HSE06 (relaxed in HSE06) run on hydrogen interstitial defect in amorphous In-Si-Zn oxide of metal composition In:Si:Zn = 3:1:2, 145-atom model no. 3 (remark: a learned potential made the glass; the activation energy is too high, to judge by measurements on In-Ga-Zn oxides) finished: long-range Em from the lowest-energy site in the +1 charge state = 1.11 eV
r²SCAN run on zinc-blende SiGe (F-43m), P on Si's site next to interstitial F, an ordered alloy, charge 0, Cs symmetry, local vibrational mode: the 7th highest of 7, in a phonon gap (remark: its lab check passed, but had no case like this) finished: harmonic wavenumber = 261 cm⁻¹
RPBE on r2SCAN geometries run on intermetallic RhAl (No. 221), vacancy-mediated Y diffusion, substituting for Rh, as a complex with a vacant Rh site (remark: not checked against measurements; may not be converged with the cell's size) finished: vacancy–solute binding energy, positive for attraction = 0.33 eV
HSE06 ΔSCF on r2SCAN geometries run on wurtzite BeO, (Vac_Be + F_O) complex, charge -1, atom: F with 3 Be at 1.68 to 1.70 Å, part of the defect (remark: such values missed their lab check, which had only other elements) finished: F 1s core-level binding energy shift relative to substitutional F on the O site in charge state +1 = -1.54 eV
r2SCAN+rVV10 run on H-terminated Ge(111) with one H per top-layer Ge atom, etch step (*Ge)SiH3 + H(g) → *Ge• + SiH4(g) (H• breaking the last Si-Ge back bond, from the Si side), surface area of 1.25 nm² per cell (remark: this method missed its lab check on barriers; no saddle was found; semilocal DFT tends to lower or remove radicals' barriers) finished: energy barrier from the start of the reaction path = 0.00 eV, max_(i<j) (Ej − Ei) along the reaction path, including desorption = 0.17 eV
RPBE//rev-vdW-DF2 run on CHCCCHCHC(ads) on O-precovered Rh(211) with an O areal density of 5.6 × 10^14 cm⁻², in-plane cell area 1.07 nm² (remark: the same calculation in rev-vdW-DF2 missed its lab check on clean surfaces; the layer rearranges into a higher form than its reference, and a lower one may exist; the search may have missed a lower arrangement of the layer) finished: formation energy w.r.t. CH4(g) + H2(g) = 9.33 eV, adsorption energy penalty vs. the clean surface (positive = weaker binding) = 1.29 eV
r2SCAN molecular dynamics run on GaSb (F-43m), recoiling Sb atom, bonded to 4 Ga, 144-atom cell at 0 K, kicked along [0.32 -0.48 1], 26° from pointing at a bonded neighbour, on a line that passes 1.2 Å from the Ga atom 2.4 Å ahead, one trajectory after a recoil of 11.9 eV finished: potential energy relative to the perfect crystal at 861.16 fs = 6.99 eV, potential energy relative to the perfect crystal at 1288.66 fs = 5.48 eV
PBEsol ΔSCF on r2SCAN geometries run on cubic Sc2O3, (N_O + Mg_Sc) complex, charge 0, on the Sc site with 6 O at 2.08 to 2.16 Å, atom: Sc with 1 N at 2.04 Å and 5 O at 2.05 to 2.13 Å, 2.0 Å from the defect (remark: such values missed their lab check, which had only other elements) finished: Sc 2p BE shift referenced to the same crystallographic site in the pristine host = -0.90 eV, Sc 2p binding energy minus its site-averaged value in the defect-free lattice = -0.93 eV
r2SCAN+rVV10//rev-vdW-DF2 run on SiHF3_ads on platinum (111) (remark: the same calculation in rev-vdW-DF2 missed its lab check; some starts fell apart, so it may be short-lived) finished: binding energy to the surface (negative if bound) = -0.34 eV, formation energy relative to HF(g), SiH4(g) and H2(g) = -4.49 eV
LAK on r2SCAN geometries run on amorphous indium gallium zinc oxide with an atomic ratio of In:Ga:Zn = 3:2:1, O atom (bonded to 1 In, 1 Ga and 1 Zn at 1.91 to 2.09 Å), quenched sample no. 5, free of defects (remark: such values missed their lab check; a learned potential made the glass) finished: ¹⁷O quadrupolar coupling constant C_Q = 3.37 MHz
r2SCAN+rVV10//rev-vdW-DF2 run on Mo((CH3)3CN)2Cl2 adsorbed on Mo(110) precovered with 11.4 O per nm², in-plane cell area 1.75 nm² (remark: the same calculation in rev-vdW-DF2 missed its lab check on clean surfaces; the layer rearranges into a higher form than its reference, and a lower one may exist; it may split as it lands; the layer has a lower arrangement that the search missed) finished: binding energy to the surface (negative if bound) = -2.67 eV
RPBE on rescaled rev-vdW-DF2 geometries run on Si-terminated IrSi(011) surface with one Si atom at 1.5 Å depth replaced by Pd, axes chosen so that b < a < c (remark: the same calculation in rev-vdW-DF2 missed its lab check on pure metals; a whole plane shifted sideways, so it may depend on the slab's size; reference state: a whole plane shifted sideways, so it may depend on the slab's size) finished: segregation energy ΔE_seg referenced to a like site 4.5 Å beneath the surface (negative values favour this site) = -0.41 eV
r2SCAN+rVV10 run on Pt(111)/w-Al0.67Sc0.33N(0001)/Pt(111) capacitor in short circuit, 8 cation planes thick, ordered alloy with zigzag chains of the rarer cation, fcc Pt strained to fit the film, abrupt single-domain model, polarized from bottom to top, with one N vacancy in the layer of cation plane 4 from the bottom, one per 55 Å², neutral cell (remark: not checked against measurements) finished: relaxed vacancy–Sc nearest-neighbor distance = 2.09 Å, relaxed vacancy–N nearest-neighbor distance = 2.99 Å, relaxed vacancy–Al nearest-neighbor distance = 1.92 Å
r²SCAN run on alpha-Al2O3, Hg_Al, total spin moment of 1 μB in the 0 charge state and 0 μB in the -1 charge state (remark: this method missed its lab check) finished: (0/-) defect level above the top of the valence band = 1.36 eV, (0/-) defect level below the bottom of the conduction band = 5.79 eV
RPBE//rev-vdW-DF2 run on reaction Si2H6* → 2 SiH3* on Ni/Si-terminated NiSi(111) precovered with 1.9 (EtCp) per nm², in-plane cell area 1.54 nm² (remark: the barrier may be far too high, as the top wasn't joined to the reactant; any barrier to entering the layer is left out; no saddle, as the path falls straight to the products) finished: barrier along the proposed path, relative to the gas-phase reactant = 1.25 eV
HSE run on indium phosphide InP, (O_P + O_P) complex, charge +1, spin 1/2, about Cs symmetry, nucleus: P with 4 In at 2.56 Å, 6.53 Å from the atom with the most spin, mean of 2 alike (remark: this charge is never the stable one; the isotropic part lacks core polarization) finished: ³¹P isotropic hyperfine interaction a_iso = 18.9 MHz, b(³¹P) (A∥ = a + 2b) = 3.93 MHz
r2SCAN ΔSCF on r2SCAN+rVV10 geometries run on amorphous SiO2 surface with F at an areal density of 4.1 atoms/nm², surface O atom (bonded to 2 Si, and to Mo of the adsorbate; 2.0 Å below the adsorbate-free surface's top heavy atom) beside reacted Mo(NMe2)4 (inserted into a surface Si-O bond), adsorbate coverage of 0.69 per nm² (remark: its lab check passed, but had no case like this; one small patch, and a learned potential made the glass; the surface is metastable, as it has a lower form; other products may be lower) finished: BE(O 1s) relative to E_vac of the surface prior to adsorption (single-line experimental calibration) = 538.61 eV, binding energy offset of the oxygen 1s photoemission peak from the substrate's own peak = -0.19 eV, initial-state component of the O 1s binding energy shift with respect to the substrate line = 0.37 eV, final-state (screening) contribution to the O 1s binding energy shift from the substrate line = -0.56 eV
HSE06 ΔSCF on r2SCAN geometries run on amorphous ternary oxide containing indium and zinc in a mole ratio of 1 to 5, O atom (neighbours Zn at 1.94 Å (which has 3 O), Zn at 2.01 Å (4 O), Zn at 2.01 Å (5 O), Zn at 2.04 Å (4 O); 3.33 Å from the defect) at interstitial H (charge -1; as H on metal; nearest metals Zn at 1.7 Å, Zn at 1.7 Å, Zn at 2.6 Å, In at 2.6 Å and In at 3.3 Å) (remark: not checked against measurements; a learned potential made the glass; usually not the lowest form at this charge; without the cell's charged background, about 0.2 eV higher per unit of positive charge) finished: O 1s binding energy relative to the average for oxygen in the defect-free film = 0.29 eV
a mean-field microkinetic model on r2SCAN+rVV10//rev-vdW-DF2 (worse than guessing on published processes) run on thermal ALD of Ru on Ru(0001) from Ru(hfac)2(CO)2, then O2, then CH3OH, doses: 10 Pa for 2 s then 100 Pa for 10 s then 100 Pa for 10 s, with 5 s purges, hfac: hexafluoroacetylacetonate (remark: this model missed its lab check; the model has no sink for the precursor's carbon, so any that stays limits growth; self-limited growth) finished: net Ru GPC at 200 °C = 0.21 atoms/nm², net Ru GPC at 300 °C = 1.2 atoms/nm², net Ru GPC at 400 °C = 0.99 atoms/nm²
GGA-PBEsol run on wurtzite ZnS with Ca on 33.3% of the cation sites, stress-free, one quasi-random Zn32Ca16S48 cell, single domain (remark: not checked against measurements) finished: piezoelectric tensor element e33 = 0.99 C/m2, piezoelectric tensor element e31 = -0.21 C/m2, piezoelectric tensor element e15 = -0.31 C/m2, effective piezoelectric stress coefficient e31,f of a clamped film = -0.43 C/m2
HISS run on N dangling bond (backed by two Si) with added F near the interface of Si3N4 on the polar faces of GaN, depth 5.4 Å in a-Si3N4 from interface 1 with the Ga face (0001) of GaN (remark: one site in one model; the glass itself may hold the carrier; a lower structure may be missing; the passivant doesn't stay bonded at the defect; the defect moves or rebonds away from this site; a nearby site is lower; a lower state of another sort isn't counted; the same calculation in HSE06 missed its lab check) finished: ε(0/-1) − E_VBM, GaN = 0.92 eV
optB88-vdW//rev-vdW-DF2 run on the reaction SiCl4* → SiCl3* + Cl* on Si-terminated Mo3Si(110) precovered with 4.4 Cl per nm², 1.35 nm² cell (remark: the same calculation in rev-vdW-DF2 missed its lab check on clean surfaces' barriers; DFT didn't follow the whole path) finished: ETS − EIS, with the adsorbed reactant as initial state = 0.29 eV, reverse activation energy relative to the separately adsorbed products = 1.56 eV
DD-PBE0 on HSE06 geometries run on m-HfO2, (Sn_Hf + C_O) complex, charge +1, spin 1/2, on the O site with 3 Hf at a mean 2.08 Å, about C1 symmetry, nucleus: Hf with 6 O at 2.04 to 2.17 Å and 1 C at 2.33 Å, 2.33 Å from the atom with the most spin (remark: this charge is never the stable one) finished: local spin population from Voronoi analysis = 0.083 electrons
r²SCAN run on C40 MoSi2, Pt_i finished: nearest-neighbour distance dNN of Pt (neighbour: Si), charge 0 = 2.18 Å
r²SCAN run on zinc blende BAs, Rh_B finished: nearest-neighbour distance dNN of Rh (neighbour: As), charge +1 = 2.28 Å, off-centre displacement of the Rh atom at charge +1 = 0.07 Å
B3LYP-D4/C-PCM run on second transition state for cleavage of the W–O bond in the WO3 cluster model WO2(OH)-OWO2OH by HF2⁻ in water, 1 further explicit water, etchant at 1 mol/L, a path on which the metal first binds the new group; at this point: W-F forms and H transfer finished: W(central)–O(leaving) bond length = 2.229 Å, imaginary frequency magnitude = 329 cm⁻¹, W···F distance for the bond being formed = 2.369 Å, angle between the forming bond and the leaving-group bond = 81 deg
rev-vdW-DF2//r2SCAN+rVV10 run on amorphous Si2N2O with 1.7 NH2, 3.4 OH and 3.4 NH per nm², reaction NH2* + H2S → SH* + NH3 (surface group's replacement), in-plane supercell area of 1.18 nm² (remark: not checked against measurements; its edge-sharing tetrahedra may be unusually reactive; one patch of a glass that a learned potential made) finished: final-state energy with the by-product desorbed, referenced to the isolated reactants = -0.02 eV
HSE06 + one-dimensional multiphonon theory run on cadmium telluride CdTe, Tc_Cd, total spin moment of 4 μB in the +1 charge state and 5 μB in the 0 charge state (remark: the spin is unsure; from an extrapolated curve; near or past the s-wave limit, so it only shows fast capture; such values missed their lab check badly, and real capture can be far faster) finished: σp (direct multiphonon, 300 K, q = 0) = 8e-14 cm², σp (direct multiphonon, 150 K, q = 0) = 1.4e-13 cm², σp (direct multiphonon, 450 K, q = 0) = 5.6e-14 cm², hole trapping coefficient at room temperature via direct multiphonon emission, trap charge state 0 prior to capture = 1.1e-06 cm³/s, activation energy of the hole capture cross section near 300 K for charge state 0 = -0.02 eV
HSE06 + one-dimensional multiphonon theory run on aluminum nitride AlN, O_i, total spin moment of 1 μB in the -1 charge state and 0 μB in the -2 charge state, with a metastable structure in the -1 charge state (remark: one charge is never the lowest (negative U); such values missed their lab check badly, and real capture can be far faster) finished: direct multiphonon electron capture cross-section at room temperature, charge state -1 = 1.8e-21 cm², direct multiphonon electron capture cross-section at 150 K, charge state -1 = 9.8e-23 cm², direct multiphonon electron capture cross-section at 450 K, charge state -1 = 1.4e-20 cm², nonradiative electron capture coefficient at room temperature, direct multiphonon emission, for a center initially in charge state -1 = 3.9e-14 cm³/s, local Arrhenius activation energy of the electron-capture cross-section σn at about 300 K, trap charge -1 before capture = 0.13 eV
GGA-PBEsol run on fluorinated wurtzite ZnO(10-10), with 11.9 F per nm², band of the symmetric Zn-F stretch of F bonded to two Zn (4 modes per cell), 1.3 nm² cell (remark: not checked against measurements) finished: absolute IR intensity A per cell (E-field perpendicular to the surface) = 150 km/mol
optB88-vdW on rev-vdW-DF2 geometries run on bare tetragonal SrTiO3(001), TiO2-ended, ordered monolayer of the phosphonic acid C10H6F17O3P (R-PO(OH)2 → RPO3H* + H*, R = 1H,1H,2H,2H-perfluorodecyl, H* on a surface anion) (remark: not checked against measurements; a small difference, which magnifies errors) finished: energy change per molecule added on taking the packing density from 1.65 to 2.20 per nm² (negative if energy is released) = -3.6 eV, energy change per molecule added on taking the packing density from 2.20 to 3.30 per nm² (negative if energy is released) = -4.7 eV
r2SCAN+rVV10 run on vitreous CaMgSi2O6, reaction Mg-O + HF → Mg-F + H-O of one molecule with one Mg-O bond, at one 2 Å bond picked for a low transition state, with the attacked Mg bonded to 5 O, and the leaving O to 1 Si, 2 Mg and 1 Ca at angles of 93°, 113° and 118° to the bond, in the product (remark: a learned potential made the glass; other bonds change too; the molecule splits at another bond first; the attacked bond doesn't fully break) finished: interatomic distance from the attacked Mg center to the leaving-group O = 2.15 Å, Mg···F separation of the attacked centre and the guest molecule's F = 1.91 Å, distance between the F of the molecule and the transferred H = 2.87 Å, interatomic distance between the departing O and the migrating H = 1.01 Å